Simulation summary

r2SCAN predicts that CaCu$_3$SiGe$_3$O$_{12}$ (space group R-3, No. 148) has a shear modulus (Hill average) of 149.4 GPa, a Young's modulus (Hill average) of 372.2 GPa, a largest spin moment on one atom of 0.685 μB, an energy of mixing from CaCu3Ge4O12 and CaCu3Si4O12 in the Im-3 structure of 5.867 meV/atom, a Poisson's ratio (Hill average) of 0.246 and a longitudinal speed of sound in a polycrystal of 8.540 km/s.
optPBE-vdW predicts that a molybdenum-on-niobium substitution (MoNb) (15-fold site) in Nb$_4$Cu$_3$ (space group Cmmm, No. 65) (1 in 16) has a density of states within about 0.4 eV of the Fermi level of 0.909 states/eV per atom.
PET-OMAD-S (machine-learned potential) predicts that LaYPt$_2$ (space group Amm2, No. 38) has a bulk modulus of 92 GPa.
PBEsol predicts that the (11-20) surface of Na4CdAs2 (space group R-3m) (12.8 Å film) has an electron affinity of 3.33 eV.
PET-OMAD-S (machine-learned potential) predicts that a (001)-oriented HfTa$_4$C$_5$ surface (space group I4/m, No. 87) (4.5 Å film) has a surface energy of 1.82 J/m2.
PBEsol gives Sc$_2$SbS (space group R3m, No. 160) a bulk modulus of 85 GPa.
HSE06 gives the (001) surface of PtSbTe (space group P213) (13.1 Å film) a density of states within about 0.2 eV of the Fermi level of 0.216 states/eV per atom.
PBEsol predicts that a (11-20)-oriented CaYS$_2$ surface (space group P6$_3$/mmc, No. 194) (5.8 Å film) has a calculated band gap of 0.00 eV.